Simulation summary

amorphous HfO2 surface with an OH density of 6.7 nm⁻², reaction [C6H6N]* + HfI4 → I* + [C6H6N]HfI3 at a full inhibitor layer of aniline (bound by aniline + OH* → C6H6N* + H2O; 4.2 per nm²), less one molecule per cell,, 1.19 nm² supercell, gas pressure 10 Pa by transition-state theory on optB88-vdW//r2SCAN+rVV10 (remark: not checked against measurements; from a constrained structure, not a true saddle; in the adsorbed product the ligand only bridges to the surface; one patch of a glass that a learned potential made; the constraint may raise the top; with estimated vibrations) → log10 of the reverse rate constant in s⁻¹ (250 °C) 10.5
O-deficient site (V_O) with added N close to the a-SiO2/a-InGaZnO4 interface, 3.3 Å from interface 1 on the amorphous InGaZnO4 side by HSE06 (remark: one site in one model; a metastable level; includes a wider rearrangement of the stack; its depth differs with its charge; this method missed its lab check) → transition level above valence band of amorphous InGaZnO4 (+2/+1) 1.24 eV
amorphous Al2O3 with 7.2 OH per nm², reaction O-H* + MoO2Cl2 → O-MoO2Cl* + HCl at a full inhibitor layer of (diethylamino)trimethylsilane (bound by SiMe3(NEt2) + H* → SiC3H9* + C4H11N; 2.7 per nm²), less one molecule per cell,, 1.11 nm² cell, gas at 10 Pa by transition-state theory on r2SCAN+rVV10 (remark: not checked against measurements; one patch of a glass that a learned potential made; the slab has a lower form; with estimated vibrations) → log10 of the net rate per site in s⁻¹, ignoring competing reactions (250 °C) 0.2, log10 of the net rate per site in s⁻¹, ignoring competing reactions (400 °C) 0.0, log10 of the net rate per site in s⁻¹, ignoring competing reactions (550 °C) -0.1
hydroxylated α-cristobalite SiO2(101) (single silanols, 4.9 OH/nm²), band of the Si-H stretch of SiH3 bonded to O (the higher in wavenumber of 2 such; 2 modes per cell) at the reacting site before the step O-SiH3* + H2O → O-SiH2(OH)* + H2 (earlier: SiH3(NiPr2) binds at O-H and loses NiPr2 as HNiPr2), 1.6 nm² surface cell by rev-vdW-DF2 → mean length of the stretching bonds 1.489 Å
amorphous In-Ga-Zn oxide (In:Ga:Zn = 1:1:4), Zn atom (bonded to 3 O; to 4 O without the defect; 3.74 Å from the defect) at interstitial H (charge -1; as a hydroxyl; nearest metals Ga at 2.5 Å, In at 2.5 Å, In at 2.6 Å, In at 2.7 Å and Zn at 2.8 Å) by r2SCAN (remark: such values missed their lab check; a learned potential made the glass; it may ionize in a larger cell; metals trap two of the electrons, and in HSE06 such forms are almost never as stable as charge +1; includes a lasting rearrangement of the glass) → quadrupole coupling C_Q of ⁶⁷Zn 53.2 MHz, field-gradient asymmetry η 0.19
amorphous InGaZnO4 (cooled at 3 K/ps), O atom (bonded to 1 In, 2 Ga and 1 Zn at 1.87 to 2.28 Å), defect-free, quenched sample 8 by HSE06 on r2SCAN geometries (remark: such values missed their lab check; a learned potential made the glass) → quadrupole coupling C_Q of ¹⁷O 4.68 MHz
trigonal LiYCu2P2 [P-3m1], relaxed using the r2SCAN functional by LAK → mean Fermi velocity 6.02 ×10⁵ m/s
NH3/Ru(0001) by detailed balance with unit sticking on RPBE//rev-vdW-DF2 (remark: the same calculation in rev-vdW-DF2 missed its lab check on binding energies) → log10 of the desorption rate constant in s⁻¹ (200 °C) 9.5, log10 of the desorption rate constant in s⁻¹ (300 °C) 10.4, log10 of the desorption rate constant in s⁻¹ (400 °C) 11.1